hexagonal InSn (space group P-6m2, #187), (11-20) facet, 19.4 Å thick layer by HSE06 hybrid DFT (remark: doubtful) → mean density of states in a window of roughly ±0.2 eV centred on E_F 0.509 states/eV per atom
tetragonal YSc2Sb3 (space group I4/mmm, #139), (100) facet, 8.4 Å thick layer by DFT-LDA → mean density of states in a window of roughly ±0.2 eV centred on E_F 0.267 states/eV per atom
tetragonal NbRu5Si4 (space group P4/mmm, #123), (110) facet, 8.2 Å thick layer by DFT (PBEsol) → mean density of states in a window of roughly ±0.2 eV centred on E_F 0.539 states/eV per atom
tetragonal LaAu2GaSi (space group P4/nmm, #129), (100) facet, 8.7 Å thick layer by r2SCAN+D3(BJ) → mean density of states in a window of roughly ±0.2 eV centred on E_F 0.547 states/eV per atom
ZrCoPt2 (space group I4/mmm) by r2SCAN+rVV10 → mean density of states in a window of roughly ±0.2 eV centred on E_F 0.398 states/eV per atom, average v_F 5.001 10⁵ m/s, electron spin polarization in an energy window around E_F -9.72 %, largest on-site spin moment 1.865 μ_B
orthorhombic SiSn (space group Pmna, #53) by DFT (PBEsol) → mean density of states in a window of roughly ±0.2 eV centred on E_F 0.092 states/eV per atom
orthorhombic Y2InN (space group Cmcm, #63), (001) facet, 4.8 Å thick layer by DFT (PBEsol) → mean density of states in a window of roughly ±0.2 eV centred on E_F 0.617 states/eV per atom
monoclinic Ta2NbMo2S10 (space group Cm, #8), ultrathin sheet, layer count 2 by r2SCAN+D3(BJ) → mean density of states in a window of roughly ±0.2 eV centred on E_F 0.370 states/eV per atom